Computed values

Formula	Space group	Case	Functional	Remark	Result
La₂Al₄SnSi₃	Amm2, orthorhombic	-	PET-OMat-S (machine-learned potential)	doubtful: it relaxed to a cell whose proportions differ from the given one's by over 8%	polycrystalline shear wave velocity 1.945 km/s; elastic Debye temperature θ_D 236.8 K
Mg₅SSe₄	Immm, orthorhombic	(010) surface plane, 10.8 Å thick layer	vdW-DF	-	electron affinity 3.01 eV
Sn₅Ge₄Si₇	Pm, monoclinic	neutral Ge vacancy defect (site 3 of 4), 32-atom host supercell, chemical potentials taken from the elemental phases	WC	doubtful: it includes the strain energy of another functional's geometry	ΔE_f 0.31 eV
HfZrC	P3m1, trigonal	neutral C vacancy defect, 27-atom host supercell, chemical potentials taken from the elemental phases	HSE06 hybrid DFT	doubtful: it includes the strain energy of another functional's geometry	ΔE_f 2.82 eV
Fe₃Pt₅Co₂	P2/m, monoclinic	-	BEEF-vdW	-	density of states N(E) averaged over approximately E_F ± 0.4 eV 0.903 states/eV per atom; spin polarisation near the Fermi level -56.48 %; highest spin moment of any atom 3.071 μB
BaAu₃Ge	I4mm, tetragonal	(100) surface plane, 7.1 Å thick layer	r²SCAN+SOC	-	theoretical band gap 0.00 eV
ZnCuMo₂O₈	P1̄, triclinic	-	DFT (PBEsol)	doubtful	net spin moment 0.08 μ_B/atom
A15 Nb₃Ir	-	Si on the Ir site, x_Si = 25%	SCAN	-	density of states N(E) averaged over approximately E_F ± 0.4 eV 0.783 states/eV per atom